First-principles data

wurtzite Al0.67Sc0.33N with substitutional Hf (8.33% of cations) and substitutional C (8.33% of anions), zero pressure, one Al28Sc16Hf4C4N44 SQS
functional: r2SCAN+rVV10
average Born effective charge of Al perpendicular to the c axis: 2.68 e
mean Z*zz of Al (z ∥ c): 2.72 e
average Born effective charge of Sc perpendicular to the c axis: 3.04 e
mean Z*zz of Sc (z ∥ c): 3.46 e
average Born effective charge of Hf perpendicular to the c axis: 3.38 e
mean Z*zz of Hf (z ∥ c): 4.30 e